{"formula": "gaseous PdBr", "case": "name: palladium monobromide", "xc": "r2SCAN-D4//ωB97X-D3(BJ)", "remark": "not checked against measurements; includes a large, rough spin-orbit shift", "vertical ionization potential [eV]": 9.14, "adiabatic ionization energy [eV]": 9.13}
{"formula": "the reaction Sc(Me-amd)Cp2* + H* → ScCp2* + HMe-amd* on Al/Sc-terminated Al3Sc(111)", "case": "HMe-amd: N,N'-dimethylacetamidine, Me-amd: N,N'-dimethylacetamidinate", "xc": "optB88-vdW//rev-vdW-DF2", "remark": "the same calculation in rev-vdW-DF2 missed its lab check; only an estimate, as no saddle converged", "reaction barrier referenced to the separately adsorbed reactants [eV]": 2.58}
{"formula": "gaseous LuI3", "case": "name: lutetium triiodide", "xc": "binary-encounter-Bethe (BEB) theory on Hartree-Fock orbitals with an ωB97M-V threshold", "remark": "not checked against measurements; Hartree-Fock's electronic state may differ from DFT's", "Maxwellian electron-impact ionization rate coefficient at T_e = 2 eV [m³/s]": 8.9e-16, "Maxwellian electron-impact ionization rate coefficient at T_e = 3 eV [m³/s]": 6.8e-15, "Maxwellian electron-impact ionization rate coefficient at T_e = 5 eV [m³/s]": 3.9e-14, "Maxwellian electron-impact ionization rate coefficient at T_e = 10 eV [m³/s]": 1.7e-13}
{"formula": "amorphous SiO2 with 4.1 OH per nm²", "case": "N atom (in a molecule with no bond to the surface; bonded to 2 C and Si) of intact adsorbed SiH2(NEt2)2, coverage 0.69 per nm²", "xc": "PBEsol ΔSCF on r2SCAN+rVV10 geometries", "remark": "not checked against measurements; one small patch, and a learned potential made the glass; the surface is metastable, as it has a lower form", "core-level N 1s binding-energy shift (relative to N bonded to 2 C and Si in gaseous SiH2(NEt2)2) [eV]": -0.08}
{"formula": "Ru2Si", "sg": "No. 62", "case": "r2SCAN structure, axes b < a < c", "xc": "PBEsol", "specific Sharvin conductance, (111) plane [×10¹⁵ S/m²]": 0.635}
{"formula": "AlSb", "sg": "No. 216", "case": "coherent (111) twin boundary, a rotation twin, under 2% compressive biaxial strain in the plane", "xc": "LDA on r2SCAN geometries", "remark": "not checked against measurements", "fault energy per unit area [mJ/m²]": 4.2}
{"formula": "Si(OSiH3)2F-OSiH3 + HF2⁻ + NH4⁺ reaction (aqueous, Si-O cleavage, SiO2 cluster model)", "case": "3 further explicit waters, etchant at 1 mol/L, its parts already together, associative path", "xc": "ωB97M-V/SMD//B3LYP-D4", "remark": "this method missed its lab check", "Gibbs free energy of association of the separated reactants into the reactant complex at 25 °C [kJ/mol]": 36.9, "Gibbs free energy change at 25 °C from the separated reactants to transition state 1 (Si-F bond-forming step) [kJ/mol]": 46.5, "ΔG of the adduct intermediate with respect to the separate reactants at 25 °C [kJ/mol]": 11.5, "ΔG‡ of the second TS (Si–O scission with H transfer, 25 °C) measured from the separated reactants [kJ/mol]": 53.7, "Gibbs free energy change from the separated reactants to the product complex at 25 °C [kJ/mol]": 5.6}
{"formula": "reaction TiBr4(g) + 4 SiH4(g) → TiSi2(s) + 2 SiBr2(g) + 8 H2(g)", "xc": "r2SCAN+rVV10//rev-vdW-DF2", "remark": "this method missed its lab check, putting depositions too far uphill", "electronic energy change of the reaction, ΔE [eV]": 3.25, "free energy change of the reaction at 200 °C, 1 bar of each gas [eV]": 0.17, "free energy change of the reaction at 300 °C, 1 bar of each gas [eV]": -0.41, "free energy change of the reaction at 400 °C, 1 bar of each gas [eV]": -1.00}
{"formula": "the reaction Ru(acac)2(CO)2(g) + 18 H2O(g) → Ru(s) + 12 CO2(g) + 25 H2(g)", "case": "acac: acetylacetonate", "xc": "RPBE//rev-vdW-DF2", "remark": "this method missed its lab check, putting depositions too far uphill", "electronic energy change of the reaction, ΔE [eV]": 7.77, "free energy change of the reaction at 200 °C, 1 bar of each gas [eV]": -6.30, "free energy change of the reaction at 300 °C, 1 bar of each gas [eV]": -8.28, "free energy change of the reaction at 400 °C, 1 bar of each gas [eV]": -10.32}
{"formula": "the gas-phase ion-pair formation e⁻ + MgI2 → MgI⁺ + I⁻ + e⁻", "xc": "r2SCAN-D4//ωB97X-D3(BJ)", "remark": "not checked against measurements", "thermochemical threshold E_th(0 K) [eV]": 7.86}
{"formula": "ytterbium-doped wurtzite GaN (16.7% of cation sites)", "case": "stress-free, one quasi-random Ga40Yb8N48 cell", "xc": "HSE06 on r2SCAN+rVV10 geometries", "remark": "this method missed its lab check; 4f levels left out", "calculated energy gap (counting any defect levels) [eV]": 3.23}
{"formula": "free pair of neutral chlorine and rubidium atoms", "case": "lowest electronic state found, spin-unrestricted", "xc": "scalar-relativistic MP2", "remark": "unlike r2SCAN's", "N↑ − N↓ at 1.1 Å separation": 0.00}
{"formula": "low-density amorphous InGaZnO4 (5.24 g/cm³)", "case": "O atom (neighbours Zn at 1.96 Å (which has 4 O), Zn at 1.98 Å (4 O), In at 2.19 Å (6 O), In at 2.22 Å (4 O); 2.51 Å from the defect) at an O vacancy (charge 0; the missing O was bonded to 2 In and 1 Zn; nearest metals In at 1.6 Å, In at 1.7 Å, Zn at 2.2 Å, Ga at 3.2 Å and Zn at 3.3 Å), 1 eV broadening, energy scale calibrated to ZnO's measured peak", "xc": "r2SCAN with half a core hole", "remark": "not checked against measurements; a learned potential made the glass", "O K-edge σ_abs at peak 1 of 3 [Mb]": 1.13, "O K-edge XAS intensity at the top of peak 2 of 3 (as a cross section) [Mb]": 0.95, "photoabsorption cross-section σ at the 3rd of 3 O K-edge peaks [Mb]": 0.81}
{"formula": "a regular Al-O bond near the interface of amorphous Al2O3 on amorphous In3GaZn2O8", "case": "0.1 Å into the amorphous In3GaZn2O8 from interface 1, total charge 0, reaction: Al-O + H2 → Al-H + H-O", "xc": "RPBE + transition-state theory with a kT/h prefactor", "remark": "one path at one site in one model; not checked against measurements", "log10 k_f (k_f in s⁻¹, ZPE-corrected) at 125 °C": -12.3, "log10 k_f (k_f in s⁻¹, ZPE-corrected) at 400 °C": -1.8, "log10 of the backward rate constant in s⁻¹, including ZPE correction, at 125 °C": 0.1, "log10 of the backward rate constant in s⁻¹, including ZPE correction, at 400 °C": 5.6}
{"formula": "β-Si3N4", "sg": "P63/m", "case": "Si on N's site next to interstitial O, charge -1, on the N site with 3 Si at 1.73 to 1.74 Å, atom: O with 2 Si at 1.64 to 1.81 Å, part of the defect", "xc": "HSE06 ΔSCF on r2SCAN geometries", "remark": "such values missed their lab check", "O 1s core-level shift with respect to O_N in the +1 charge state [eV]": -4.81}
{"formula": "the gas-phase reaction HfBr4 + NH3 → HfBr3(NH2) + HBr", "xc": "ωB97M-V//PBE0-D3(BJ)", "remark": "not checked against measurements; the barrier from the reactants' complex may be much higher", "one-step activation enthalpy at 298 K relative to the separated reactants [kJ/mol]": 73.3, "single-step Gibbs energy of the transition state relative to separated reactants at 298 K and 1 bar [kJ/mol]": 112, "single-step Gibbs energy of the transition state relative to separated reactants at 500 K and 1 bar [kJ/mol]": 140, "single-step Gibbs energy of the transition state relative to separated reactants at 700 K and 1 bar [kJ/mol]": 166}
{"formula": "IrCl(CO) adsorbed on Si-terminated IrSi(011) (axes b < a < c)", "xc": "rev-vdW-DF2", "remark": "some starts fell apart, so it may be short-lived", "shortest interfacial Ir–Si bond, adsorbate Ir to surface Si [Å]": 2.30, "shortest bond from adsorbate Ir to surface Ir [Å]": 2.72, "adsorbate Ir–C bond length [Å]": 1.86, "adsorbate C–O bond length [Å]": 1.16, "adsorbate Ir–Cl bond length [Å]": 2.36}
{"formula": "LiC6", "sg": "P6/mmm", "xc": "r2SCAN + Boltzmann transport", "remark": "this method missed its lab check", "a-axis phonon-limited resistivity at 673 K [μΩ·cm]": 12.4, "electron-phonon resistivity at 673 K along [001] [μΩ·cm]": 84.5, "phonon-limited electrical resistivity at 673 K, averaged over directions [μΩ·cm]": 17.3}
{"formula": "zinc-blende AlP", "sg": "No. 216", "case": "point defect Co_i", "xc": "DD-RSH-CAM", "nearest-neighbor Co-P distance (charge state +2) [Å]": 2.39, "nearest-neighbor Co-Al distance (charge state +1) [Å]": 2.49}
{"formula": "an O vacancy near the interface of Al2O3 on Al0.25Ga0.75N(0001)", "case": "2.9 Å into the amorphous Al2O3 from interface 2, the N face, (000-1), of Al0.25Ga0.75N against Al2O3, at a site bonded to 3 Al", "xc": "TASK", "remark": "one site in one model; includes a wider rearrangement of the stack; a lower structure may be missing; the same calculation in HSE06 missed its lab check", "U_eff (q = +1) [eV]": -0.57}
{"formula": "diamond cubic Si", "sg": "No. 227", "case": "Te_Si-C_Si pair, charge 0, C3v symmetry, atom: the defect's C, with 3 Si as neighbours", "xc": "r2SCAN", "single-atom spring constant k_max along the stiffest direction with all other atoms clamped [eV/Å²]": 22.5, "on-site force constant along the intermediate principal axis (all other atoms fixed) [eV/Å²]": 21.5, "smallest eigenvalue of the on-site force-constant matrix with all other atoms held fixed [eV/Å²]": 4.71}
{"formula": "C", "sg": "Fd-3m", "case": "Se on C's site, in its lowest form at each charge", "xc": "HSE06", "double donor level (2+/+) above E_v [eV]": 2.91, "pressure coefficient of the (+2/+1) transition level relative to the valence band maximum [meV/GPa]": 4, "pressure coefficient of the energy separation from the (+2/+1) level up to the CBM [meV/GPa]": 1}
{"formula": "α-Al2O3", "sg": "R-3c", "case": "Pd migration by the interstitial mechanism, path: the lowest for long-range travel within one plane, charge 0", "xc": "PBEsol", "remark": "not checked against measurements", "diffusion energy barrier [eV]": 1.61, "migration volume (positive if pressure raises the barrier) [Å3]": 4.6, "dE_m/dε for in-plane biaxial strain, (001) plane (ε > 0 in tension) [meV/%]": -30, "min. dE_m/dε over orientations (uniaxial stress ∥ [100], tensile ε > 0) [meV/%]": -72, "largest (most positive) strain coefficient of the migration energy among orientations, under uniaxial tension along [100] [meV/%]": 23}
{"formula": "layer of F adatoms on the Si-terminated (10-11) surface of hexagonal MoSi2", "case": "1.07 nm² cell", "xc": "rev-vdW-DF2", "Φ at 0.9 adsorbates per nm² [eV]": 5.27, "adsorbate Bader charge, averaged over the adlayer, at 0.9 adsorbates/nm² [e]": -0.88}
{"formula": "single Nb atom on freestanding monolayer h-BN with a single B vacancy whose 3 rim atoms are exchanged for O", "xc": "HSE06+rVV10 on r2SCAN+rVV10 geometries", "remark": "the same calculation in r2SCAN+rVV10 missed its lab check", "E_sheet + E_free atom − E_sheet+atom at the most stable site [eV]": 1.06, "transition-state energy for penetration relative to the free atom [eV]": 0.67, "ΔE_min (ref. adatom on pristine sheet) [eV]": -0.14, "energy change from an adatom on the pristine sheet to the transition state for crossing the sheet [eV]": 1.59}
{"formula": "3-layer stack of WSi2N4 in AbBcBbA BaAcAaB AbBcBbA stacking", "case": "sites lettered from the bottom, anions in capitals", "xc": "HSE06 on r2SCAN+rVV10 geometries", "remark": "not checked against measurements", "layer-resolved CBM weight (layer 2, numbered bottom to top) [%]": 78, "layer-resolved CBM weight (layer 3, numbered bottom to top) [%]": 11}
{"formula": "Cl2 adsorbed on a bare CoSi2(111) slab with a Si-Co-Si surface trilayer", "case": "coverage 0.91 per nm², reacted: split into 2 × Cl (on Co and Si), 1 Cl-Cl bond opened", "xc": "vdW-DF2", "remark": "not checked against measurements; may include a relaxation of the slab itself", "reactive adsorption energy from the gas (negative if exothermic) [eV]": -3.63}
{"formula": "gas-phase EI fragmentation MoOF4 + e⁻ → [MoOF3]⁺ + F + 2e⁻", "xc": "B2GP-PLYP-D3(BJ)//ωB97X-D3(BJ)", "remark": "not checked against measurements", "thermochemical threshold E_th(0 K) [eV]": 13.39}
{"formula": "bare Rh(111) slab", "case": "surface Rh atom (bonded to 9 Rh, and to Cl and Si of the adsorbate; 0.1 Å above the adsorbate-free surface's top heavy atom; one of 2 alike) beside reacted Si2Cl6 (split into 2 × Cl2Si (on Rh) and 2 × Cl (on Rh)), coverage 1.01 per nm²", "xc": "r2SCAN+rVV10", "remark": "other products may be lower", "min. Rh-Rh bond distance [Å]": 2.64, "largest bonded Rh–Rh distance [Å]": 2.73, "distance from surface Rh to the bonded Cl atom of the adsorbate [Å]": 2.58, "distance from surface Rh to the bonded Si atom of the adsorbate [Å]": 2.84}
{"formula": "slab model of the orthorhombic Pca21 Hf0.5Zr0.5O2 (101) surface (free-standing, 8 cation layers)", "case": "polar axis c, Hf and Zr in alternate planes, with 2 H2O taken up on each face per 37 Å² cell", "xc": "one-shot HSE06 on r2SCAN+rVV10 orbitals and geometries", "remark": "this method missed its lab check; it may have no barrier to the lower form; sensitive to the arrangement of H; only metastable; the k-mesh can miss a band edge", "ionisation potential from the bulk valence band maximum at the positively polarised face [eV]": 5.65, "ionisation energy from the bulk band edge (polarisation's negative face) [eV]": 8.64}
{"formula": "0.781 at.% Al-substituted Ge (Fd-3m, impurity density 3.4×10²⁰ cm⁻³)", "case": "periodic array of neutral dopants, at the undoped r2SCAN lattice, no spin-orbit coupling, conduction band edge taken at L", "xc": "LAK on r2SCAN geometries", "remark": "the same calculation in HSE06 missed its lab check", "calculated ΔE_g (undoped host, same hole density, jellium background) [eV]": 0.002, "blue shift of the absorption edge of the undoped host at the same hole concentration in jellium [eV]": 0.408, "m*_opt (undoped host + jellium, same hole concentration) [m0]": 0.279, "bare plasma energy of the undoped host with the same number of holes in jellium [eV]": 1.30}
{"formula": "Zn at the Σ5 (001) twist grain boundary in fcc Cu", "case": "substituting for Cu, 1.56 solute atoms per nm²", "xc": "PBEsol + Landauer transport", "remark": "the same calculation in r2SCAN missed its lab check on pure metals' clean boundaries; may not be converged", "RA_doped − RA_clean [fΩ m²]": 0, "RA product [fΩ m²]": 0.160, "mean electron reflection probability [%]": 15.1, "area-normalised Landauer conductance, G/A [×10¹⁵ S/m²]": 0.9427}